According to B2GP-PLYP-D3(BJ)//ωB97X-D3(BJ), the appearance of O⁺ from gaseous CrOCl under electron impact (co-products: CrCl + 2 e⁻) (remark: not checked against measurements; spin-contaminated) has a thermochemical threshold energy at 0 K of 18.20 eV.

According to PBEsol + Boltzmann transport with a constant mean free path, hexagonal Y3Ni7B2 (space group P63/mmc, hexagonal) (r2SCAN structure) (remark: the same calculation in r2SCAN missed its lab check) has an ordinary weak-field Hall coefficient at 295 K (negative if electron-like) (field along a) of -5.91 ×10⁻¹⁰ m³/C, an ordinary weak-field Hall coefficient at 295 K (negative if electron-like) (field along c) of -4.90 ×10⁻¹⁰ m³/C and an ordinary weak-field Hall coefficient at 295 K (negative if electron-like) (averaged over directions) of -5.58 ×10⁻¹⁰ m³/C.

At the HSE06 ΔSCF level, a Si atom (bonded to 3 Si at 2.36 to 2.41 Å; 2.1 Å from the defect's centre; 3.2 Å into the Si from the interface) at a Si vacancy (charge -2; 4.8 Å into the Si from the interface) in a stack of Si(110) with an overlayer of SiO2 (remark: atoms' shifts narrowly missed their lab check; one small model of the interface; the frozen core made Si's shifts 12% too large in test molecules) shows a core-level Si 2p binding-energy shift (relative to the mean line inside the Si without the defect) of -1.04 eV.

At the RPBE//rev-vdW-DF2 level, SiH2OH* → SiHOH* + H* on Mo(110) shows an activation barrier from the adsorbed reactant of 0.09 eV.

According to scalar-relativistic r²SCAN, the Ru–Ru pair (neutral atoms, isolated) (lowest electronic state found) has an energy of the next electron configuration found above the lowest (0.8 Å apart) of 0.57 eV, an energy of the next electron configuration found above the lowest (0.9 Å apart) of 0.40 eV, an energy of the next electron configuration found above the lowest (1 Å apart) of 0.09 eV, an energy of the next electron configuration found above the lowest (1.1 Å apart) of 0.14 eV, an energy of the next electron configuration found above the lowest (1.2 Å apart) of 0.30 eV and an energy of the next electron configuration found above the lowest (1.3 Å apart) of 0.11 eV.

According to B2GP-PLYP-D3(BJ)//ωB97X-D3(BJ), gaseous HCN (name: hydrogen cyanide) has a vertical ionization energy of 13.79 eV and an adiabatic ionization energy of 13.53 eV.

At the r²SCAN level, rhombohedral GeTe (space group R3m, rhombohedral) (polar rhombohedral structure, in tension along [10-10], other stresses relaxed) shows a strain energy (at 1% tensile strain) of 0.6 meV/atom, a strain energy (at 1.75% tensile strain) of 1.7 meV/atom and a strain energy (at 2.1% tensile strain) of 2.4 meV/atom.

At the rev-vdW-DF2 level, cyclo[CCH(O)CH2CH2CHCHCH2CH2]* → cyclo[CCH(O)CH2CH2CCHCH2CH2]* + H* on Ir(111) (remark: not checked against measurements) shows a reaction energy (each species adsorbed separately) of -0.54 eV.

At the optB88-vdW//rev-vdW-DF2 level, H2* dissociation to 2 H* on Ni(111) (remark: not checked against measurements) shows a reaction energy (each species adsorbed separately) of -0.79 eV.

According to RPBE on r²SCAN geometries, Pd diffusion by exchange with a vacancy in cubic NiAl (space group Pm-3m, cubic) (on Ni's site, paired with a vacancy of Ni) (remark: the same calculation in r2SCAN missed its lab check; an upper bound) has an activation energy of diffusion at a fixed vacancy concentration of 2.34 eV.

According to r²SCAN, an O atom (bonded to 1 Ga and 2 Zn; to 1 In, 1 Ga and 1 Zn without the defect; 2.73 Å from the defect) at an O vacancy (charge +2; the missing O was bonded to 2 In, 1 Ga and 1 Zn; nearest metals Zn at 2.0 Å, In at 2.2 Å, Ga at 2.3 Å, In at 2.6 Å and Zn at 3.1 Å) in amorphous In-Ga-Zn-O (In:Ga:Zn = 4:2:3) (remark: such values missed their lab check; a learned potential made the glass) has a quadrupole coupling C_Q of ¹⁷O of 4.56 MHz and a field-gradient asymmetry η of 0.55.

At the B2GP-PLYP-D3(BJ)//ωB97X-D3(BJ) level, the gas-phase dissociation Ni(PMe3) → Ni + PMe3 (remark: not checked against measurements; the double hybrid and the other functionals disagree; a ground state's spin is unsure) shows a bond dissociation energy at 0 K of 2.35 eV.

At the optB88-vdW//rev-vdW-DF2 level, the reaction HiPr-amd* → iPr-amd* + H* on Ni/Si-terminated NiSi(111) (HiPr-amd: N,N'-diisopropylacetamidine, iPr-amd: N,N'-diisopropylacetamidinate) (remark: not checked against measurements) shows a reaction energy (each species adsorbed separately) of -0.44 eV.

According to r²SCAN, an O atom (bonded to 2 In and 2 Ga; 2.75 Å from the defect) at an O vacancy holding one H (charge +1; as H on metal; the missing O was bonded to 3 In and 1 Zn; nearest metals Zn at 2.0 Å, In at 2.0 Å, In at 2.7 Å, In at 3.1 Å and Ga at 3.3 Å) in amorphous InGaZnO4 quenched at 3 K/ps (remark: such values missed their lab check; a learned potential made the glass) has a quadrupole coupling C_Q of ¹⁷O of -1.44 MHz and a field-gradient asymmetry η of 0.20.

At the PBEsol on HSE06 geometries level, interstitial H (charge +1; 0.2 Å into the amorphous HfO2 from the interface; nearest its centre are H at 0.0 Å, O at 1.0 Å and O at 2.1 Å) in a stack of amorphous HfO2 film on amorphous In3GaZn2O8 (remark: atoms' shifts narrowly missed their lab check; one small model of the interface) shows an initial-state O 1s binding-energy shift caused by the defect (one atom 2.8 Å from the defect's centre, the lower in value of 2 sorts there) of 0.21 eV, an initial-state O 1s binding-energy shift caused by the defect (one atom 2.8 Å from the defect's centre, the higher in value of 2 sorts there) of 0.31 eV, an initial-state Zn 2p binding-energy shift caused by the defect (one atom 2.8 Å from the defect's centre) of 0.18 eV, an initial-state O 1s binding-energy shift caused by the defect (one atom 2.9 Å from the defect's centre) of 0.16 eV, an initial-state Zn 2p binding-energy shift caused by the defect (one atom 3.0 Å from the defect's centre) of 0.16 eV and an initial-state Hf 4f binding-energy shift caused by the defect (one atom 3.0 Å from the defect's centre) of 0.19 eV.

According to r²SCAN-D4//ωB97X-D3(BJ), the gas-phase dissociative ionization e⁻ + TiCl(OEt) → TiCl⁺ + OEt + 2 e⁻ (remark: not checked against measurements; a structure keeps a stray imaginary mode) has a thermochemical threshold energy at 0 K of 11.84 eV.

At the optB88-vdW//rev-vdW-DF2 level, the decomposition of adsorbed MoO(NH3)Cl3 to adsorbed MoOCl3 and NH3 over the Mo/N-terminated (001) surface of β-Mo2N (remark: the same calculation in rev-vdW-DF2 missed its lab check; only an estimate, as no saddle converged) shows an activation barrier from the adsorbed reactant of 0.97 eV.

According to rev-vdW-DF2, a single Re-for-W substitution in a freestanding 2H-WSe2 monolayer strained in plane to εxx = εyy = +4% (remark: depends on the cell's size; a lower bound, as the guest's own compounds aren't counted; not checked against measurements) has a formation energy when neutral (W-rich, with Re from hcp Re) of 1.33 eV and a formation energy when neutral (Se-rich, with Re from hcp Re) of -0.02 eV.

According to r²SCAN+rVV10//rev-vdW-DF2, adsorbed CH3NC(CH3)N on the Ru/Si-terminated (110) surface of CsCl-type RuSi (remark: the same calculation in rev-vdW-DF2 missed its lab check) has a formation energy (against CH4(g), NH3(g) and H2(g)) of 3.48 eV.

According to LAK on r²SCAN geometries, an O atom (bonded to 2 In and 3 Zn; to 2 In and 2 Zn without the defect; 3.15 Å from the defect) at interstitial H (charge -1; as a hydroxyl; nearest metals Zn at 2.3 Å, In at 2.5 Å, In at 2.6 Å, In at 2.8 Å and In at 2.8 Å) in a-InZnO (In:Zn = 1:1) (remark: such values missed their lab check; a learned potential made the glass; metals trap two of the electrons, and in HSE06 such forms are almost never as stable as charge +1; includes a lasting rearrangement of the glass) has a quadrupole coupling C_Q of ¹⁷O of -2.46 MHz.

According to r²SCAN, an O-vacancy defect with 2 added H near the interface of amorphous SiO2 on amorphous InGaZnO4, model 2 (1.7 Å into the amorphous SiO2 from interface 1) (remark: one site in one model; includes a wider rearrangement of the stack; the passivant doesn't stay bonded at the defect; binding against interstitial H probably comes from the glass's unlike sites, not an attraction; an unsure charge correction; its depth differs with its charge; not checked against measurements) has a binding energy (positive if bound) relative to 2 separate atoms of interstitial H 5.0 Å into the amorphous SiO2 (Fermi level at mid-gap of amorphous InGaZnO4) of 2.35 eV.

At the harmonic transition-state theory on RPBE//rev-vdW-DF2 level, the reaction Ru(EtCp)(dmpd)* + H* → Ru(dmpd)* + EtCpH* on Ru(10-15) (EtCpH: 1-ethylcyclopentadiene, dmpd: 2,4-dimethylpentadienyl) (remark: the path may rise further; the barrier may be far too high, as the path may not begin at the reactant's lowest pose; only an estimate, as no saddle converged) shows a log10 of the forward rate constant in s⁻¹ (200 °C, per site at unit coverages) of -7.7, a log10 of the forward rate constant in s⁻¹ (300 °C, per site at unit coverages) of -4.0, a log10 of the forward rate constant in s⁻¹ (400 °C, per site at unit coverages) of -1.5 and a log10 of the backward rate constant in s⁻¹ (300 °C, per site at unit coverages) of -12.1.

According to HSE, Ga_Ti in rutile TiO2 (space group P42/mnm, tetragonal) (charge 0, spin 1/2, about C1 symmetry, nucleus: Ti with 6 O at 1.81 to 2.14 Å, 2.14 Å from the atom with the most spin) has a net p spin on the atom (in its PAW sphere) of -0.003 electrons and a net d spin on the atom (in its PAW sphere) of -0.014 electrons.

At the r²SCAN+rVV10 level, the reaction H* + H* → H2(g) (recombinative desorption) at two neighbouring top atoms (Al-H and Ga-H) on GaN(0001):H (H on three top atoms in four, 1.05 nm² cell) shows a Bader charge of the reacting Ga atom at the transition state of 0.69 e and a Bader charge of the reacting Al atom at the transition state of 2.47 e.